Simulation summary

r²SCAN+rVV10 predicts that the etch step Cl2(g) → Cl (held as an anion, near the surface but with no covalent bond to it) + Cl (on the site's neighbour Si and the site's own Si), with the surface's Si-Si (the named bond) parted (the first reaction of Cl2 near the Si-Si back bond of (*Ge)(*Si)SiCl2; once the site has reacted with 1 Cl2; Ge in place of one of the site's Si neighbours) on Cl-terminated Si(100)-(2×1) (one Cl per dimer atom) (in-plane cell area of 1.18 nm²) (remark: includes the strain of a crowded layer) has a zero-point correction to the activation barrier (from the adsorbed state) of -0.01 eV, a zero-point correction to the transition-state energy (relative to the separated reactants) of 0.00 eV, a zero-point correction to the adsorption energy before reaction of 0.01 eV and a zero-point correction to the reaction energy (from the separated reactants to the product) of 0.03 eV.
r²SCAN+rVV10 gives the reaction ZnEt2 → ZnEt* + Et* (dissociative adsorption) on bare rutile TiO2(110) (surface supercell of 1.15 nm²) (remark: sensitive to the slab's thickness) a zero-point correction to the activation barrier (from the adsorbed state) of -0.01 eV, a zero-point correction to the transition-state energy (relative to the separated reactants) of -0.03 eV, a zero-point correction to the adsorption energy before reaction of -0.02 eV and a zero-point correction to the reaction energy (from the separated reactants to the product) of -0.01 eV.